Simulation summary

compound & symmetry & method & result \\
\hline
tetragonal ZrLiP & #139 & r2SCAN & avg. Bader charge (Li) 0.83 e; avg. Bader charge (Zr) 1.24 e; avg. Bader charge (P) -2.07 e \\
monoclinic TiRb$_{3}$Br$_{6}$ & #14 & r2SCAN+U+rVV10 & opposite-spin valence band edge below the VBM 1.07 eV; opposite-spin conduction band edge above the CBM 0.68 eV \\
monoclinic HgPb$_{2}$S$_{2}$I$_{2}$ & #12 & r2SCAN+rVV10 & E$_{hull}$ 0.0 meV per atom; cohesive energy per atom 2.87 eV atom⁻¹; crystal density 6.93 g/cm3; formation enthalpy with spin-orbit coupling -0.510 eV atom⁻¹ \\
Pd6GaAl5 & Immm & r2SCAN & real permittivity ε′ at 633 nm -6.9; imaginary permittivity ε″ at 633 nm 1.5 \\